Crystal & Space group & Case & Method & Remark & Isotropic ²⁰⁷Pb hyperfine coupling a [MHz] & Axial ²⁰⁷Pb hyperfine coupling b (A∥ = a + 2b) [MHz] \\
\hline
α-quartz SiO2 & P3221 & Pb on Si's site, charge +1, spin 1/2, about C1 symmetry, nucleus: Pb with 4 O at 1.97 to 2.21 Å, part of the defect, 2.21 Å from the atom with the most spin & HSE06 & HSE06, which gave the structure, may spread the hole too far; the isotropic part lacks core polarization & -48.2 & -14.5 \\